DFT results

CdGd₄Rh (No. 216) was studied in r²SCAN, where its average QTAIM atomic volume of Gd equals 24.4 Å3, its average QTAIM atomic volume of Rh equals 31.3 Å3 and its average QTAIM atomic volume of Cd equals 32.3 Å3.
Sc2Cu4Ga3Al (P-4m2) was studied in r²SCAN, where its 3d orbital population per Sc atom (occupied states) equals 1.8, its barycentre of the filled part of the Sc 3d band referenced to the Fermi energy equals -1.72 eV, its 3d orbital population per Cu atom (occupied states) equals 9.7, its barycentre of the filled part of the Cu 3d band referenced to the Fermi energy equals -3.55 eV, its 4s orbital population per Ga atom (occupied states) equals 1.3 and its barycentre of the filled part of the Ga 4s band referenced to the Fermi energy equals -6.84 eV.
Within r²SCAN, GaMgNbOs (No. 216) is found to have a 4p orbital population per Ga atom (occupied states) of 2.8 and a Ga 4p-band center vs. VBM (occupied states) of -3.38 eV.
Ca₃In₄Mg₂ (No. 12) was studied in r²SCAN, where its imaginary part of the interband dielectric function at 3 eV equals 12 and its imaginary part of the interband dielectric function at 5 eV equals 3.6.
Within r2SCAN+rVV10 shifted to the HSE06 gap, BiOSbSr₄ (No. 63) is found to have a n_a(589 nm) of 3.39, an index of refraction along b at a wavelength of 589 nm of 3.21 and an index of refraction for c-polarized light (589 nm) of 3.39.
Within r²SCAN, Ag₃Ca₂Pd (No. 8) is found to have a real permittivity ε′ at 633 nm of -11 and a dielectric loss factor ε″ at 633 nm wavelength of 14.
Within r2SCAN+U, CuF₉K₃Pd₂ (No. 12) is found to have an average QTAIM charge of K of 0.91 e, an average QTAIM charge of Cu of 1.43 e, an average QTAIM charge of Pd of 1.29 e and an average QTAIM charge of F of -0.75 e.
Al₃La₂Sn (No. 25) was studied in r²SCAN, where its real permittivity ε′ at 633 nm equals 0.13 and its dielectric loss factor ε″ at 633 nm wavelength equals 15.
Within r²SCAN, Ca3CoC4 (C2/m) is found to have a ΔH_f of -0.15 eV atom⁻¹.
Within r2SCAN shifted to the HSE06 gap, NaNb6O15F (Amm2) is found to have a zero-frequency electronic refractive index of 2.25, an ε_inf of 5.08, a RI at 589 nm of 2.36, a birefringence Δn at long wavelengths of 0.157, an optical birefringence at 589 nm of 0.204 and an Abbe number of 16.
TiMnGe (Pnma) was studied in r²SCAN, where its average QTAIM charge of Ti equals 1.29 e, its average QTAIM charge of Mn equals 0.17 e and its average QTAIM charge of Ge equals -1.47 e.
InSnZr₄ (No. 124) was studied in r²SCAN, where its zz component of the Zr electric-field-gradient tensor in its principal axis system equals 5.01 ×10²¹ V/m², its (V_xx − V_yy)/V_zz at the Zr site equals 0.59, its absolute value of eQV_zz/h at the zirconium nucleus equals 21.3 MHz, its highest Zr NQR frequency equals 6.03 MHz, its zz component of the In electric-field-gradient tensor in its principal axis system equals 10.6 ×10²¹ V/m² and its (V_xx − V_yy)/V_zz at the In site equals 0.00.
AgAu₂SrZn (No. 119) was studied in r²SCAN, where its product of resistivity and electron mean free path along the least favourable axis equals 14.9 ×10⁻¹⁶ Ω m².
Within r²SCAN, gallium orthotantalate (No. 33) is found to have a 2p orbital population per O atom (occupied states) of 4.9 and an O 2p-band center vs. VBM (occupied states) of -2.37 eV.
Cu4AuSb (F-43m) was studied in r²SCAN, where its real permittivity ε′ at 633 nm equals -16 and its dielectric loss factor ε″ at 633 nm wavelength equals 17.
Cl₆InMgNa (No. 163) was studied in r2SCAN+rVV10, where its E above hull equals 0.0 meV atom⁻¹, its atomisation energy per atom equals 3.38 eV atom⁻¹ and its density equals 2.88 g/cm³.